DFT results

NaMn₂N₃ (space group Cmc2₁, No. 36); DFT (r2SCAN); maximum magnetic moment on an individual atom: 2.30 μ_B; J_s: 0.00 T; modulus of the electron spin polarization P(E_F): 0.00 %; energy of the lowest non-ferromagnetic order relative to the ferromagnetic state: -21 meV per magnetic atom
PrGd7Ga8O24 (space group Cm); DFT (r2SCAN) (remark: 4f moments left out; the magnetic order is undecided); maximum magnetic moment on an individual atom: 6.87 μ_B; J_s: 0.18 T; energy of the lowest non-ferromagnetic order relative to the ferromagnetic state: -1 meV per magnetic atom